Computed values

ZrTe₂Se (P2₁/m); r2SCAN+rVV10; photon-energy span of the hyperbolic band 0.00 eV; CIELAB chroma 3; lightness L* 72; color coordinate a* 0.00; b* value 3; solar absorptance αs (flat surface) 57 %
KSrHg2 (Fm-3m); r2SCAN; photon-energy span of the hyperbolic band 0.00 eV; CIELAB chroma 28; lightness L* 88; color coordinate a* -1; b* value 28; minimum plasma frequency over polarization directions 5.39 eV
MgGaAl (I4₁/amd); r2SCAN; photon-energy span of the hyperbolic band 0.00 eV; CIELAB chroma 2; lightness L* 93; color coordinate a* 1; b* value -2; minimum plasma frequency over polarization directions 8.34 eV
RaCdBiP (P4/nmm); r2SCAN+rVV10; photon-energy span of the hyperbolic band 1.22 eV; CIELAB chroma 8; lightness L* 60; color coordinate a* 2; b* value -8; minimum plasma frequency over polarization directions 0.77 eV
ScHfTi₂N₄ (R3m); r2SCAN; photon-energy span of the hyperbolic band 0.00 eV; CIELAB chroma 18; lightness L* 63; color coordinate a* 14; b* value 12; minimum plasma frequency over polarization directions 3.65 eV
ZrTe (zirconium monotelluride) (P6₃/mmc); r2SCAN+rVV10; photon-energy span of the hyperbolic band 0.00 eV; CIELAB chroma 2; lightness L* 71; color coordinate a* 1; b* value 0.00; minimum plasma frequency over polarization directions 1.95 eV
Nb₃Au₂ (I4/mmm); r2SCAN; photon-energy span of the hyperbolic band 0.00 eV; CIELAB chroma 3; lightness L* 80; color coordinate a* -3; b* value 0.00; minimum plasma frequency over polarization directions 3.61 eV
CaIrSn₂ (Cmcm); r2SCAN; photon-energy span of the hyperbolic band 0.00 eV; CIELAB chroma 2; lightness L* 74; color coordinate a* -2; b* value 1; minimum plasma frequency over polarization directions 3.29 eV
Ba₃Cd₂As₄ (C2/m); r2SCAN+rVV10; photon-energy span of the hyperbolic band 0.02 eV; CIELAB chroma 3; lightness L* 69; color coordinate a* -3; b* value 0.00; solar absorptance αs (flat surface) 66 %
BeAlB (F4̄3m); r2SCAN; photon-energy span of the hyperbolic band 0.00 eV; CIELAB chroma 5; lightness L* 65; color coordinate a* 0.00; b* value -5; solar absorptance αs (flat surface) 67 %
TaTeS (P3m1); r2SCAN+rVV10; photon-energy span of the hyperbolic band 0.00 eV; CIELAB chroma 7; lightness L* 63; color coordinate a* 7; b* value 0.00; minimum plasma frequency over polarization directions 1.94 eV
AgAuTe₂ (P3̄m1); r2SCAN+rVV10; photon-energy span of the hyperbolic band 0.00 eV; CIELAB chroma 3; lightness L* 76; color coordinate a* 0.00; b* value 3; minimum plasma frequency over polarization directions 5.31 eV
PdBr₂F (Immm); r2SCAN+rVV10; photon-energy span of the hyperbolic band 0.00 eV; CIELAB chroma 4; lightness L* 59; color coordinate a* -3; b* value -2; solar absorptance αs (flat surface) 75 %
Na₂Li₃Hg₃ (P6₃/mcm); r2SCAN; photon-energy span of the hyperbolic band 0.00 eV; CIELAB chroma 2; lightness L* 92; color coordinate a* -1; b* value 2; minimum plasma frequency over polarization directions 4.31 eV
Ca₂InN (Cmcm); r2SCAN; photon-energy span of the hyperbolic band 1.15 eV; CIELAB chroma 4; lightness L* 71; color coordinate a* 3; b* value 2; minimum plasma frequency over polarization directions 0.53 eV
Mg₂Pd₂Sn (R3̄m); r2SCAN; photon-energy span of the hyperbolic band 0.00 eV; CIELAB chroma 3; lightness L* 71; color coordinate a* 3; b* value -1; minimum plasma frequency over polarization directions 5.68 eV
SrMgPd (Pnma); r2SCAN; photon-energy span of the hyperbolic band 0.00 eV; CIELAB chroma 8; lightness L* 83; color coordinate a* 0.00; b* value 8; minimum plasma frequency over polarization directions 3.51 eV
NaBa₃N (P6₃/mmc); r2SCAN+rVV10; photon-energy span of the hyperbolic band 0.00 eV; CIELAB chroma 17; lightness L* 60; color coordinate a* 16; b* value 6; minimum plasma frequency over polarization directions 2.38 eV
MgGa (Pmma); r2SCAN; photon-energy span of the hyperbolic band 0.00 eV; CIELAB chroma 6; lightness L* 91; color coordinate a* 3; b* value 6; minimum plasma frequency over polarization directions 5.87 eV
Cu₄Zn₃Ga (Im3̄m); r2SCAN; photon-energy span of the hyperbolic band 0.00 eV; CIELAB chroma 4; lightness L* 79; color coordinate a* -1; b* value -4; minimum plasma frequency over polarization directions 8.84 eV
Ti₂CO (R3̄m); r2SCAN; photon-energy span of the hyperbolic band 0.63 eV; CIELAB chroma 25; lightness L* 77; color coordinate a* -4; b* value 24; minimum plasma frequency over polarization directions 3.32 eV
LiAuIn₄ (I4/mcm); r2SCAN; photon-energy span of the hyperbolic band 0.00 eV; CIELAB chroma 1; lightness L* 89; color coordinate a* 1; b* value 0.00; minimum plasma frequency over polarization directions 5.02 eV
KAcThTe4S2 (I4mm); r2SCAN+rVV10; photon-energy span of the hyperbolic band 2.14 eV; CIELAB chroma 26; lightness L* 76; color coordinate a* -2; b* value 26; minimum plasma frequency over polarization directions 0.15 eV
YMg₂ Laves phase; r2SCAN; photon-energy span of the hyperbolic band 0.00 eV; CIELAB chroma 7; lightness L* 74; color coordinate a* 3; b* value -6; minimum plasma frequency over polarization directions 3.05 eV